Computed values

r2SCAN gives Ta5Hg [P4/mmm] a density ρ of 16.50 g/cm3, an average distance from each atom to its closest neighbor of 2.812 Å, a cell length a of 2.812 Å, a c of 14.07 Å and an average distance from the Ta site to its 12 nearest neighbors of 2.987 Å.
PBEsol predicts that Ba2CrO4 [I4/mmm] has a density ρ of 6.513 g/cm3, an average distance from each atom to its closest neighbor of 2.160 Å, a cell length a of 3.889 Å, a c of 13.17 Å and an average distance from the Cr site to its 6 nearest neighbors of 1.941 Å.
Measurements on In2Se (phase not stated) find a density of 6.17 g/cm³. PBEsol predicts that indium(I) selenide (In2Se) [C2/m] has a density ρ of 6.462 g/cm3, an average distance from each atom to its closest neighbor of 2.830 Å, a cell length a of 12.80 Å, a b of 4.138 Å, a c of 6.337 Å and a ∠(a, c) of the conventional cell of 109.1 degrees.
PBEsol gives NaYPoTe [R-3m] a density ρ of 5.862 g/cm3, an average distance from each atom to its closest neighbor of 3.126 Å, a cell length a of 4.406 Å, a c of 45.33 Å and an average distance from the Y site to its 6 nearest neighbors of 3.101 Å.
r2SCAN gives sodium tetrachloromercurate (Na2HgCl4) [Cmmm] a density ρ of 3.644 g/cm3, an average distance from each atom to its closest neighbor of 2.723 Å, a cell length a of 7.952 Å, a b of 11.25 Å, a c of 3.957 Å and an average distance d_avg from Cl to the 4 nearest atoms of 2.768 Å.
r2SCAN predicts that RbKNb2O6 [R3m] has a density ρ of 5.053 g/cm3, an average distance from each atom to its closest neighbor of 2.066 Å, a cell length a of 5.728 Å, a c of 14.10 Å and an average distance from the Rb site to its 3 nearest neighbors of 2.802 Å.
As measured, ZrS2 (P-3m1) has a density of 3.82 g/cm³ (hexagonal, 298 K) and a = 3.68, c = 5.85 Å (CdI2 type). r2SCAN+D3(BJ) predicts that 1T-zirconium disulfide has a density ρ of 3.782 g/cm3, an average distance from each atom to its closest neighbor of 2.563 Å, a cell length a of 3.671 Å, a c of 5.844 Å and an average distance from the Zr site to its 6 nearest neighbors of 2.563 Å.
r2SCAN predicts that Sc2NbVO7 [Cm] has a density ρ of 3.873 g/cm3, an average distance from each atom to its closest neighbor of 1.904 Å, a cell length a of 6.398 Å, a b of 8.921 Å, a c of 5.274 Å and a ∠(a, c) of the conventional cell of 100.0 degrees.